DFT results

[r2SCAN+rVV10] N adsorbed on clean Rh(100), coverage 13.9 nm⁻², simulation cell with a 1.15 nm² cross-section parallel to the surface (remark: a rebuilt layer, which a real surface needn't reach; from a provisional projection; its electronic state is in doubt; r2SCAN+rVV10's magnetism here may be an artefact): mean N–Rh pair ICOHP for added N located more than 0.6 Å below the topmost of its 5 bonded Rh = -3.58 eV, mean N–Rh bond index ICOBI for added N located more than 0.6 Å below the topmost of its 5 bonded Rh = 0.48